compound  symmetry  case  theory  remark  ordinary weak-field Hall coefficient at 295 K (negative if electron-like) (field along a) [×10⁻¹⁰ m³/C]  ordinary weak-field Hall coefficient at 295 K (negative if electron-like) (field along b) [×10⁻¹⁰ m³/C]  ordinary weak-field Hall coefficient at 295 K (negative if electron-like) (field along c) [×10⁻¹⁰ m³/C]  ordinary weak-field Hall coefficient at 295 K (negative if electron-like) (averaged over directions) [×10⁻¹⁰ m³/C]
orthorhombic Tl₁₁Cd₂Cs₅  Amm2  r2SCAN structure, axes a < c < b  LAK + Boltzmann transport with a constant mean free path  the same calculation in r2SCAN missed its lab check; so anisotropic that a polycrystal's value can lie far from the mean  56.8  49.6  33.4  46.6